Calculated properties

We ran r2SCAN on a neutral Pd monovacancy (VPd) (site 5 of 5) in ZrPd14Bi [P4/mmm] (32-atom cell, chemical potentials of the pure elements) and found that its formation energy is 1.3 eV.
When a neutral S-on-W antisite (next to 6 S) in WSTe [P-6m2] (24-atom cell, from the pure elements) is calculated with LDA (remark: doubtful: it includes the strain energy of another functional's geometry), the formation energy is 4.2 eV.
We ran r2SCAN+D3(BJ) on a neutral Mo monovacancy (VMo) (next to 6 S) in ordered MoS1.5Te0.5 [P-3m1] (36-atom cell, chemical potentials of the pure elements) and found that its formation energy is 6.2 eV.
When a neutral Zr monovacancy (VZr) in Zr3MnAl3Si2 [P-62m] (27-atom cell, chemical potentials of the pure elements) is calculated with HSE06 (remark: doubtful: it includes the strain energy of another functional's geometry), the formation energy is 0.6 eV.
When a neutral Sb-on-Pt antisite (site 2 of 5) in SrPt5Sb [P-1] (42-atom cell, from the pure elements) is calculated with HSE06 (remark: doubtful: it includes the strain energy of another functional's geometry), the formation energy is 0.7 eV.
When a neutral Ga monovacancy (VGa) (site 2 of 4) in Ga9NAs8 [P31m] (36-atom cell, chemical potentials of the pure elements) is calculated with PBEsol (remark: doubtful), the formation energy is 2.5 eV.
When a neutral C interstitial in Mo7Ag [P4/mmm] (32-atom cell, Mo-rich) is calculated with SevenNet-0 (machine-learned potential), the formation energy is 0.1 eV.
When a neutral In monovacancy (VIn) in AuInSn [P6_3mc] (24-atom cell, chemical potentials of the pure elements) is calculated with r2SCAN, the formation energy is 0.5 eV.
We ran r2SCAN+rVV10 on a neutral Hg monovacancy (VHg) in a sheet of HgSe (32-site supercell, μ_Hg at the Hg-rich limit) (remark: doubtful: it includes the strain energy of another functional's geometry) and found that its formation energy is 1.1 eV.
When a neutral Al monovacancy (VAl) in In3AlP2As2 [C2] (32-atom cell, chemical potentials of the pure elements) is calculated with BEEF-vdW (remark: doubtful: it includes the strain energy of another functional's geometry), the formation energy is 3.8 eV.
When a neutral Nb antisite on the Hf site (NbHf) (site 1 of 2) in Hf3Ta2NbC6 [P-1] (24-atom cell, chemical potentials of the pure elements) is calculated with r2SCAN, the formation energy is 1.0 eV.
When a neutral Cu vacancy in Ba2Sr2Cu [P4/mmm] (30-atom cell, from the pure elements) is calculated with r2SCAN+rVV10, the formation energy is -0.2 eV.
We ran PBEsol on a neutral Nb monovacancy (VNb) in ZrNbRh6 [P6_3/mmc] (48-atom cell, chemical potentials of the pure elements) and found that its formation energy is 5.4 eV.
When a neutral Au monovacancy (VAu) in CaAuBi [Cmc2_1] (24-atom cell, chemical potentials of the pure elements) is calculated with optB88-vdW (remark: doubtful: it includes the strain energy of another functional's geometry), the formation energy is 0.3 eV.
We ran PBEsol on the neutral C interstitial (C_{i}) in Rh2ZnIn5 [P4_2/m] (32-atom cell, chemical potentials of the pure elements) and found that its formation energy is 3.1 eV.
We ran r2SCAN+D3(BJ) on a neutral F monovacancy (VF) (site 2 of 3) in PdF5 [C2/c] (36-site supercell, μ_Pd at the Pd-rich limit) and found that its formation energy is -0.1 eV.
We ran r2SCAN on a neutral S monovacancy (VS) in Zn3STe2 [P6_3mc] (36-atom cell, chemical potentials of the pure elements) and found that its formation energy is 3.4 eV.
When the neutral He interstitial (He_{i}) in K2Pd3Se4 [Fddd] (36-atom cell, chemical potentials of the pure elements) is calculated with LDA (remark: doubtful: it includes the strain energy of another functional's geometry), the formation energy is 0.2 eV.
We ran rev-vdW-DF2 on a neutral B vacancy in Ba2Ir2BGe2 [C2/m] (28-atom cell, from the pure elements) (remark: doubtful: it includes the strain energy of another functional's geometry) and found that its formation energy is 1.8 eV.
We ran PBEsol on a neutral Al vacancy in V2AlN [R-3m] (28-atom cell, from the pure elements) and found that its formation energy is 2.3 eV.
We ran PBEsol on a neutral Rh monovacancy (VRh) in LaRhGa6 [P4/mmm] (32-atom cell, chemical potentials of the pure elements) and found that its formation energy is 2.4 eV.
We ran MS1 on the neutral S interstitial (S_{i}) in BaSi2 [P6/mmm] (36-site supercell, μ_Ba at the Ba-rich limit) (remark: doubtful: it includes the strain energy of another functional's geometry) and found that its formation energy is 0.6 eV.
We ran SevenNet-l3i5 (machine-learned potential) on a neutral Be monovacancy (VBe) in K4BeAs2 [R-3m] (49-atom cell, chemical potentials of the pure elements) and found that its formation energy is 1.1 eV.
We ran r2SCAN+D3(BJ)-ATM on a neutral Sb vacancy (site 2 of 2) in Ga3PSb2 [R3] (24-atom cell, from the pure elements) (remark: doubtful) and found that its formation energy is 2.3 eV.